DFT results

Within PBEsol ΔSCF on r2SCAN+rVV10 geometries, a C atom (in a molecule with no bond to the surface; bonded to 2 H, C and Si) of intact adsorbed (3-aminopropyl)triethoxysilane on SiO₂ (amorphous, 4.1 surface OH per nm²) (surface concentration Γ = 0.69 nm⁻²) (remark: its lab check passed, but had no case like this; one small patch, and a learned potential made the glass; the surface is metastable, as it has a lower form) is found to have a C 1s binding energy (referenced to the vacuum level of the adsorbate-free surface, calibrated to one measured line) of 290.12 eV.
Within PBEsol ΔSCF on r2SCAN+rVV10 geometries, a C atom (in C5HF6O2; bonded to H and 2 C) of reacted hexafluoroacetylacetone (enol) (split into C5HF6O2 (on Mo) and H (on O)) on p(2×1)-O/Mo(110) (0.5 ML, threefold hollow) (surface concentration Γ = 0.89 nm⁻²) (remark: its lab check passed, but had no case like this; other products may be lower) is found to have a binding energy of the C 1s photoemission line (zero at the Fermi level, calibrated using one measured line) of 284.25 eV.
Within HSE06 ΔSCF on r2SCAN+rVV10 geometries, a C atom (in C2H6N; bonded to 3 H and N; C-N 1.44 Å) of reacted Zr(NMe2)4 (split into C6H18N3Zr (on O and Zr) and C2H6N (on Zr)) on clean monoclinic ZrO₂(1̄11) slab (surface concentration Γ = 0.75 nm⁻²) (remark: its lab check passed, but had no case like this; other products may be lower) is found to have a C 1s binding energy (referenced to the vacuum level of the adsorbate-free surface, calibrated to one measured line) of 290.08 eV.
Within PBEsol ΔSCF on r2SCAN+rVV10 geometries, a C atom (in C5H5Mg; bonded to H and 2 C; one of 3 alike) of the adsorbed product of the step N-H* + MgCp2 → N-Mg(C5H5)* + CpH on β-Si₃N₄(0001) (6.0 NH₂/nm², 6.0 NH/nm²) (surface concentration Γ = 0.67 nm⁻²) (remark: its lab check passed, but had no case like this; the product may have lower forms) is found to have a C 1s binding energy (referenced to the vacuum level of the adsorbate-free surface, calibrated to one measured line) of 287.74 eV.
Within PBEsol ΔSCF on r2SCAN+rVV10 geometries, a C atom (in C2H3O2; bonded to 3 H and C) of reacted acetic acid (split into C2H3O2 (on La) and H (on O)) on clean h-La₂O₃(0001) surface (surface concentration Γ = 0.83 nm⁻²) (remark: its lab check passed, but had no case like this; other products may be lower; a little less sure, as it converged slowly) is found to have a C 1s binding energy (referenced to the vacuum level of the adsorbate-free surface, calibrated to one measured line) of 290.07 eV.
A C atom (in C8H13Pt; bonded to 3 H and Pt; one of 2 alike) of the adsorbed product of the step Pt(MeCp)Me3 → Pt(MeCp)Me2* + Me* on O-precovered Ru(0001) (0.25 ML, hcp sites, 2×2) (surface concentration Γ = 0.99 nm⁻²) was studied in PBEsol ΔSCF on r2SCAN+rVV10 geometries (remark: its lab check passed, but had no case like this; the product may have lower forms), where its binding energy of the C 1s photoemission line (zero at the Fermi level, calibrated using one measured line) equals 283.69 eV.
A C atom (in C6H18N3Si; bonded to 3 H and N; one of 6 alike) of reacted SiH(NMe2)3 (split into C6H18N3Si (on Co) and H (on Co)) on bare (0001)-oriented cobalt surface (surface concentration Γ = 1.19 nm⁻²) was studied in PBEsol ΔSCF on r2SCAN+rVV10 geometries (remark: its lab check passed, but had no case like this; other products may be lower; the hole is probably overscreened in this small cell; a charge-transfer final state, so the main line may lie higher), where its binding energy of the C 1s photoemission line (zero at the Fermi level, calibrated using one measured line) equals 286.21 eV.
Within r2SCAN ΔSCF on r2SCAN+rVV10 geometries, a C atom (bonded to H and C; one of 2 alike) of gaseous acetylene (C2H2) (single molecule in vacuum) is found to have a binding energy Eb of the carbon 1s level with respect to the vacuum level on a scale anchored to one measured peak of 291.36 eV, a C 1s core-level shift with respect to C bound to 4 H atoms in gaseous CH₄ of 0.52 eV, a C 1s initial-state shift vs. C bound to 4 H in CH₄(g) of 0.82 eV and a final-state contribution to the C 1s core-level shift relative to C bonded to 4 H in gas-phase CH₄ of -0.30 eV.
A C atom (in CH3; bonded to 3 H, and to Ir of the surface) of the adsorbed product of the step SiMe3* → SiMe2* + Me* (earlier: SiMe3(NMe2) dissociates at its bond to NMe2) on bare (111)-oriented iridium surface (surface concentration Γ = 0.98 nm⁻²) was studied in RPBE ΔSCF on r2SCAN+rVV10 geometries (remark: its lab check passed, but had no case like this; the product may have lower forms), where its binding energy of the C 1s photoemission line (zero at the Fermi level, calibrated using one measured line) equals 282.93 eV.
A C atom (in C3H5O2; bonded to 2 H and 2 C) of reacted EtCOOH (split into C3H5O2 (on Ti) and H (on Ti)) on bare TiN (100) substrate (surface concentration Γ = 0.86 nm⁻²) was studied in PBEsol ΔSCF on r2SCAN+rVV10 geometries (remark: its lab check passed, but had no case like this; other products may be lower; the hole is probably overscreened in this small cell; a charge-transfer final state, so the main line may lie higher), where its binding energy of the C 1s photoemission line (zero at the Fermi level, calibrated using one measured line) equals 286.10 eV.
Within HSE06 ΔSCF on r2SCAN+rVV10 geometries, a C atom (bonded to H, C and N; 1.5 Å above the adsorbate-free surface's top heavy atom) of intact adsorbed imidazole on hydroxylated monoclinic HfO2(-111), with 2.3 terminal OH and 2.3 bridging OH per nm² (coverage 0.76 per nm²) (remark: its lab check passed, but had no case like this) is found to have a C 1s binding energy (referenced to the vacuum level of the adsorbate-free surface, calibrated to one measured line) of 291.29 eV.
A C atom (bonded to 3 H and O; one of 2 alike) of gaseous dimethoxydimethylsilane (SiMe2(OMe)2) (single molecule in vacuum) was studied in r2SCAN ΔSCF on r2SCAN+rVV10 geometries, where its binding energy Eb of the carbon 1s level with respect to the vacuum level on a scale anchored to one measured peak equals 292.16 eV, its C 1s core-level shift with respect to C bound to 4 H atoms in gaseous CH₄ equals 1.32 eV, its C 1s initial-state shift vs. C bound to 4 H in CH₄(g) equals 1.76 eV and its final-state contribution to the C 1s core-level shift relative to C bonded to 4 H in gas-phase CH₄ equals -0.44 eV.
A C atom (bonded to 3 H and C; C-C 1.51 Å) of intact adsorbed GaEt3 on clean Si(100)-p(2×2) with buckled dimers (surface concentration Γ = 0.85 nm⁻²) was studied in HSE06 ΔSCF on r2SCAN+rVV10 geometries (remark: its lab check passed, but had no case like this; at best metastable, as a reacted form is lower), where its C 1s binding energy (referenced to the vacuum level of the adsorbate-free surface, calibrated to one measured line) equals 289.30 eV.
A C atom (bonded to 3 H and Al) of intact adsorbed AlMe2Cl on bare RuAl(110) (coverage 1.00 per nm²) was studied in r2SCAN ΔSCF on r2SCAN+rVV10 geometries (remark: its lab check passed, but had no case like this; at best metastable, as a reacted form is lower), where its binding energy of the C 1s photoemission line (zero at the Fermi level, calibrated using one measured line) equals 283.04 eV.
Within RPBE ΔSCF on r2SCAN+rVV10 geometries, a C atom (bonded to 3 H and N; one of 6 alike) of intact adsorbed HfCp(NMe2)3 on bare (110)-oriented tungsten surface (surface concentration Γ = 0.88 nm⁻²) (remark: its lab check passed, but had no case like this) is found to have a binding energy of the C 1s photoemission line (zero at the Fermi level, calibrated using one measured line) of 285.50 eV.
A surface C atom (bonded to 4 Si; 1.5 Å below the surface's top heavy atom; one of 8 alike) of bare 4H-SiC(11-20) was studied in PBEsol ΔSCF on r2SCAN+rVV10 geometries, where its binding energy Eb of the carbon 1s level with respect to the vacuum level on a scale anchored to one measured peak equals 288.25 eV and its C 1s binding energy shift relative to the substrate peak equals 0.15 eV.